Task: estimate the vdW-DF-cx result for the (100) surface of SnSiO4 (P-421m) (8.9 Å film).
Answer: electron affinity 5.78 eV

Q: What does HSE give for a (100)-oriented MgHg$_2$SeTe$_2$ surface (#119) (t$_{film}$ = 4.6 Å)?
A: The ionisation energy is 5.91 eV.